Simulation summary

An O atom (bonded to 3 Ga at 1.83 to 1.84 Å) in amorphous InGaZnO4 (cooled at 3 K/ps) (defect-free, quenched sample 4) was studied in LAK on r²SCAN geometries (remark: such values missed their lab check; a learned potential made the glass), where its ¹⁷O quadrupole coupling C_Q (eQV_zz/h) equals 4.79 MHz.